DFT results

Si-terminated ZrSi₂(021) with H at the transition state for inward diffusion, axes c < a < b, the most weakly bound atom of an adsorbed layer of 9.8 H atoms/nm² (6 per cell), with the others left on the surface, between its most stable site up to 2.58 Å deep and that 2.58 to 5.16 Å deep
functional: rev-vdW-DF2
maximum host-atom displacement induced by all H atoms in the cell: 0.25 Å
lattice distortion energy of the host per cell, induced by all H atoms together: 0.59 eV

subsurface interstitial O under the Co/Si-terminated CoSi2(110) surface, 1.2 O atoms/nm², most stable site up to 2.15 Å deep
functional: rev-vdW-DF2
largest host-lattice atomic displacement u_max: 0.38 Å
deformation energy E_def of the host lattice: 1.35 eV

Pt(111) with subsurface interstitial F, adsorbate density 4.2 F nm⁻² (2/cell), lowest-energy subsurface position of the weakest-bound atom for depths down to 2.15 Å, remaining adsorbates on the surface
functional: rev-vdW-DF2
remark: metastable, as a structure with a displaced host atom lies lower
maximum host-atom displacement induced by all F atoms in the cell: 1.07 Å
lattice distortion energy of the host per cell, induced by all F atoms together: 2.21 eV

N at a subsurface interstitial site of Si-terminated NbSi₂(10-12), nitrogen overlayer of 9.8 atoms/nm² (10 per cell), most loosely bound atom at its most stable interstitial site 2.15–4.3 Å deep, others left adsorbed
functional: rev-vdW-DF2
remark: the layer reconstructs the surface, and other reconstructions may be lower
maximum host-atom displacement induced by all N atoms in the cell: 1.14 Å
lattice distortion energy of the host per cell, induced by all N atoms together: 6.55 eV

N_ad on RuAl(110) (mixed Al/Ru termination), nitrogen coverage of 1.3 nm⁻², most stable position
functional: rev-vdW-DF2
largest host-lattice atomic displacement u_max: 0.17 Å
deformation energy E_def of the host lattice: 0.19 eV

B at a subsurface interstitial site of Si-terminated NiSi₂(111), 2.0 B nm⁻², minimum-energy subsurface site no deeper than 2.58 Å
functional: rev-vdW-DF2
remark: a host atom moved far off its site; metastable, as a structure with a displaced host atom lies lower
largest host-lattice atomic displacement u_max: 1.29 Å
deformation energy E_def of the host lattice: 2.38 eV

subsurface interstitial H under the W(110) surface, the most weakly bound atom of an adsorbed layer of 10.5 H atoms/nm² (6 per cell), with the others left on the surface, most stable site up to 2.15 Å deep
functional: rev-vdW-DF2
maximum host-atom displacement induced by all H atoms in the cell: 0.17 Å
lattice distortion energy of the host per cell, induced by all H atoms together: 0.46 eV

interstitial O impurity in the subsurface of Ir(211) (stepped), 1.4 O nm⁻², minimum-energy subsurface site no deeper than 2.15 Å
functional: rev-vdW-DF2
largest host-lattice atomic displacement u_max: 0.54 Å
deformation energy E_def of the host lattice: 1.96 eV

subsurface interstitial Cl under the Ta(110) surface, 1.6 Cl atoms/nm², most stable site 2.15 to 4.3 Å deep
functional: rev-vdW-DF2
largest host-lattice atomic displacement u_max: 0.73 Å
deformation energy E_def of the host lattice: 2.56 eV

transition state for diffusion of O into the Mo/Si-terminated tetragonal MoSi2(110) surface, most weakly held atom of an adsorbed O layer, 5.6 atoms per nm² (3 per cell), remainder left on the surface, between the shallow (≤ 2.15 Å) and deeper (2.15–4.3 Å) minima, both lowest-energy sites
functional: rev-vdW-DF2
maximum host-atom displacement induced by all O atoms in the cell: 0.58 Å
lattice distortion energy of the host per cell, induced by all O atoms together: 2.51 eV

atomic F on the Si-terminated C49-TiSi2(021) surface, axes a < c < b, the most weakly bound atom of an adsorbed layer of 9.8 F atoms/nm² (8 per cell), with the others left on the surface, most stable site
functional: rev-vdW-DF2
remark: the real surface would probably be partly covered by its own adatoms
maximum host-atom displacement induced by all F atoms in the cell: 1.18 Å
lattice distortion energy of the host per cell, induced by all F atoms together: 3.53 eV

atomic nitrogen adsorbed on the silicon-terminated (011) surface of IrSi, axes b < a < c, the most weakly bound atom of an adsorbed layer of 5.1 N atoms/nm² (4 per cell), with the others left on the surface, most stable site
functional: rev-vdW-DF2
remark: the layer reconstructs the surface, and other reconstructions may be lower; metastable, as a structure with two adatoms bonded lies lower
maximum host-atom displacement induced by all N atoms in the cell: 1.38 Å
lattice distortion energy of the host per cell, induced by all N atoms together: 4.04 eV

adsorbed B atom on the Nb(110) surface, boron coverage of 1.6 nm⁻², most stable position
functional: rev-vdW-DF2
largest host-lattice atomic displacement u_max: 0.44 Å
deformation energy E_def of the host lattice: 0.81 eV

H at a subsurface interstitial site of Si-terminated Mo₃Si(110), adsorbate density 10.3 H nm⁻² (7/cell), lowest-energy subsurface position of the weakest-bound atom for depths down to 2.15 Å, remaining adsorbates on the surface
functional: rev-vdW-DF2
maximum host-atom displacement induced by all H atoms in the cell: 0.28 Å
lattice distortion energy of the host per cell, induced by all H atoms together: 0.90 eV

H/Rh(211) (stepped surface), hydrogen coverage of 1.4 nm⁻², most stable position
functional: rev-vdW-DF2
largest host-lattice atomic displacement u_max: 0.02 Å
deformation energy E_def of the host lattice: 0.01 eV

Ti(0001) with subsurface interstitial Cl, Cl in its lowest-energy position at 2.15–4.3 Å depth, 1.9 atoms nm⁻²
functional: rev-vdW-DF2
remark: magnetic, but relaxed without spin
largest host-lattice atomic displacement u_max: 0.41 Å
deformation energy E_def of the host lattice: 1.00 eV

transition state for diffusion of F into the Ru/Si-terminated CsCl-type RuSi(110) surface, the most weakly bound atom of an adsorbed layer of 5.5 F atoms/nm² (4 per cell), with the others left on the surface, between its most stable site on the surface and that 2.15 to 4.3 Å deep
functional: rev-vdW-DF2
remark: the saddle leads to a state with a displaced host atom; the saddle leads to a state with another adatom moved
maximum host-atom displacement induced by all F atoms in the cell: 2.10 Å
lattice distortion energy of the host per cell, induced by all F atoms together: 4.92 eV

transition state for diffusion of F into the Al-terminated γ-TiAl(110) surface, indices of the four-atom cell, the most weakly bound atom of an adsorbed layer of 10.2 F atoms/nm² (7 per cell), with the others left on the surface, between its most stable site on the surface and that up to 2.15 Å deep
functional: rev-vdW-DF2
maximum host-atom displacement induced by all F atoms in the cell: 0.85 Å
lattice distortion energy of the host per cell, induced by all F atoms together: 3.28 eV